Task: estimate the DFT (r2SCAN) result for V2Ir5Pd (space group Amm2).
Answer: NN V–Ir separation 2.66 angstrom, Ir–Ir nearest-neighbor distance 2.68 angstrom and NN Ir–Pd separation 2.68 angstrom

Task: estimate the r2SCAN+rVV10 result for AgInSn2Se6 (space group C2/c).
Answer: NN Sn–Se separation 2.54 angstrom, NN Ag–Se separation 2.61 angstrom and NN In–Se separation 2.61 angstrom

Task: estimate the DFT (r2SCAN) result for rhombohedral Ac$_2$N$_6$P$_2$Zr (space group R$\bar{3}$m, No. 166).
Answer: NN P–N separation 1.62 angstrom, NN Zr–N separation 2.17 angstrom and NN Ac–N separation 2.88 angstrom

Q: What does r2SCAN+rVV10 give for triclinic C$_{20}$H$_{24}$CoN$_{14}$O$_4$ (space group P$\bar{1}$, No. 2)?
A: The NN O–H separation is 0.97 angstrom, the NN C–H separation is 1.07 angstrom, the N–N nearest-neighbor distance is 1.31 angstrom, the NN C–N separation is 1.32 angstrom, the C–C nearest-neighbor distance is 1.38 angstrom and the NN Co–O separation is 2.07 angstrom.

Task: estimate the DFT (r2SCAN) result for monoclinic AlGaSn (space group P2$_1$/m, No. 11).
Answer: NN Ga–Al separation 2.74 angstrom and NN Al–Sn separation 2.94 angstrom

Task: estimate the DFT (r2SCAN) result for orthorhombic Ga$_4$PdPtSr$_2$ (space group Amm2, No. 38).
Answer: NN Pd–Ga separation 2.58 angstrom, NN Pt–Ga separation 2.58 angstrom, NN Sr–Pd separation 3.06 angstrom and NN Sr–Pt separation 3.08 angstrom

Q: What does DFT (r2SCAN) give for monoclinic Eu$_2$F$_5$ (space group C2/c, No. 15)?
A: The NN Eu–F separation is 2.36 angstrom.

Q: What does r2SCAN+rVV10 give for C10H18Cl4N4O2W (space group C2/c)?
A: The NN N–H separation is 1.03 angstrom, the NN H–C separation is 1.08 angstrom, the NN N–C separation is 1.34 angstrom, the NN C–O separation is 1.42 angstrom, the NN N–W separation is 2.14 angstrom and the NN W–Cl separation is 2.35 angstrom.

Q: What does DFT (r2SCAN) give for tetragonal AgAu$_3$La$_2$Si$_4$ (space group P$\bar{4}$m2, No. 115)?
A: The NN Au–Si separation is 2.49 angstrom, the NN Ag–Si separation is 2.60 angstrom and the NN La–Si separation is 3.34 angstrom.

Task: estimate the DFT (r2SCAN) result for TiTa8W2 (space group C2/m).
Answer: NN Ta–W separation 2.73 angstrom and NN Ti–Ta separation 2.80 angstrom

Q: What does r2SCAN+rVV10 give for triclinic AsAu$_2$InSe$_4$ (space group P1, No. 1)?
A: The NN Au–Se separation is 2.44 angstrom, the NN As–Se separation is 2.45 angstrom and the NN In–Se separation is 2.54 angstrom.

Q: What does r2SCAN+rVV10 give for hexagonal Se$_2$TlY (space group P6$_3$/mmc, No. 194)?
A: The NN Y–Se separation is 2.87 angstrom and the NN Tl–Se separation is 3.29 angstrom.

Task: estimate the DFT (r2SCAN) result for orthorhombic Pd$_2$RhSc$_5$ (space group Pbam, No. 55).
Answer: NN Sc–Rh separation 2.55 angstrom and NN Sc–Pd separation 2.66 angstrom

Q: What does DFT (r2SCAN) give for Heusler Au$_2$InZr (space group Fm$\bar{3}$m, No. 225)?
A: The NN Au–In separation is 2.93 angstrom and the NN Au–Zr separation is 2.93 angstrom.

Task: estimate the DFT (r2SCAN) result for tetragonal Pt$_2$Zr$_3$ (space group P4/mbm, No. 127).
Answer: NN Zr–Pt separation 2.76 angstrom

Q: What does DFT (r2SCAN) give for hexagonal Cd$_2$Gd (space group P6/mmm, No. 191)?
A: The Cd–Cd nearest-neighbor distance is 2.86 angstrom and the NN Gd–Cd separation is 3.35 angstrom.

Q: What does DFT (r2SCAN) give for monoclinic IrTi$_8$V$_2$ (space group C2/m, No. 12)?
A: The NN Ti–Ir separation is 2.60 angstrom and the NN Ti–V separation is 2.63 angstrom.

Task: estimate the r2SCAN+rVV10 result for trigonal CdI$_6$RbSb (space group P312, No. 149).
Answer: NN Cd–I separation 2.99 angstrom, NN Sb–I separation 3.03 angstrom and NN Rb–I separation 3.57 angstrom

Q: What does DFT (r2SCAN) give for tetragonal CrCu$_3$Se$_4$ (space group I$\bar{4}$2m, No. 121)?
A: The NN Cr–Se separation is 2.35 angstrom and the NN Cu–Se separation is 2.39 angstrom.

Q: What does DFT (r2SCAN) give for orthorhombic AuCs$_2$O$_4$Pd (space group Amm2, No. 38)?
A: The NN Pd–O separation is 1.98 angstrom, the NN Au–O separation is 1.99 angstrom and the NN Cs–O separation is 2.98 angstrom.

Q: What does r2SCAN+rVV10 give for Ca4PbPo5 (space group I4/mmm)?
A: The NN Ca–Po separation is 3.24 angstrom and the NN Pb–Po separation is 3.26 angstrom.

Q: What does r2SCAN+rVV10 give for monoclinic CsP$_2$S$_4$ScSe$_3$ (space group C2, No. 5)?
A: The NN P–S separation is 2.02 angstrom, the NN P–Se separation is 2.17 angstrom, the NN Sc–S separation is 2.58 angstrom and the NN Cs–Se separation is 3.62 angstrom.

Q: What does DFT (r2SCAN) give for Li3Mn2TiSe6 (space group C2/m)?
A: The NN Ti–Se separation is 2.57 angstrom, the NN Mn–Se separation is 2.64 angstrom and the NN Li–Se separation is 2.72 angstrom.

Task: estimate the DFT (r2SCAN) result for Rb4ZnF6 (space group R-3c).
Answer: NN Zn–F separation 2.07 angstrom and NN Rb–F separation 2.71 angstrom

Q: What does DFT (r2SCAN) give for cubic AuCa$_4$Mg (space group F$\bar{4}$3m, No. 216)?
A: The NN Ca–Au separation is 3.01 angstrom, the Mg–Mg nearest-neighbor distance is 3.20 angstrom and the NN Ca–Mg separation is 3.58 angstrom.

Task: estimate the r2SCAN+rVV10 result for monoclinic PoRb$_2$S$_3$ (space group P2$_1$/c, No. 14).
Answer: NN Po–S separation 2.47 angstrom and NN Rb–S separation 3.29 angstrom

Task: estimate the DFT (r2SCAN) result for cubic Al$_5$Se$_8$ (space group F$\bar{4}$3m, No. 216).
Answer: NN Al–Se separation 2.42 angstrom

Q: What does r2SCAN+rVV10 give for orthorhombic cobalt(II) selenide (space group Pmmn, No. 59)?
A: The NN Co–Se separation is 2.34 angstrom.

Q: What does r2SCAN+U give for trigonal Br$_6$PuRbSn (space group P312, No. 149)?
A: The NN Pu–Br separation is 2.89 angstrom, the NN Sn–Br separation is 2.98 angstrom and the NN Rb–Br separation is 3.46 angstrom.

Q: What does DFT (r2SCAN) give for tetragonal Hf$_4$MnPd$_3$ (space group P4/mmm, No. 123)?
A: The NN Hf–Mn separation is 2.73 angstrom and the NN Hf–Pd separation is 2.86 angstrom.

Task: estimate the DFT (r2SCAN) result for monoclinic Ga$_4$Ir$_2$Sr$_3$ (space group C2/m, No. 12).
Answer: NN Ir–Ga separation 2.46 angstrom and NN Sr–Ga separation 3.23 angstrom

Q: What does DFT (r2SCAN) give for tetragonal BiSbZr$_4$ (space group I4mm, No. 107)?
A: The NN Zr–Sb separation is 2.93 angstrom, the Zr–Zr nearest-neighbor distance is 2.95 angstrom and the NN Zr–Bi separation is 3.00 angstrom.